BEEF-vdW run on Rb2SBr4I2 [C2/m, no. 12] (remark: without LO-TO splitting) finished: highest zone-center phonon = 264 cm⁻¹